Task: estimate the ωB97X-D3(BJ) result for the Pt(CH₃O)(CH₃)(CO)₂ + CH₃OH → Pt(CH₃O)₂(CO)₂ + CH₄ TS (protolysis, gas phase) (singlet path).
Answer: distance between the H and C atoms of the bond being made 1.36 Å and MBO of the forming H–C bond 0.51

Q: What does ωB97X-D3(BJ) give for the encounter complex in the gas-phase protolytic reaction of Ta(CH₃)₃Cl₂ with CH₃OH yielding Ta(CH₃O)(CH₃)₂Cl₂ and CH₄ (singlet)?
A: The H-C bond distance (bond that forms during the reaction) is 2.30 Å and the H-C Mayer bond order (bond formed by the reaction) is 0.00.